Simulation summary

Formula; System; Method; Remark; Energy relative to AcB CaB stacking [meV per unit cell]; Interlayer distance between facing atomic planes [Å]
bilayer of BiTeCl (Te-Bi-Cl from the bottom) on BiTeCl (Cl-Bi-Te from the bottom) in AcB BcA stacking; anion positions in capital letters, lowest atomic plane first; optB86b-vdW; "not checked against measurements; sensitive to the choice of valence shells"; 109.90; 4.008
bilayer of PtSSe (S-Pt-Se from the bottom) on PtSSe (Se-Pt-S from the bottom) in AcB BcA stacking; anion positions in capital letters, lowest atomic plane first; r2SCAN+rVV10; not checked against measurements; 114.63; 3.719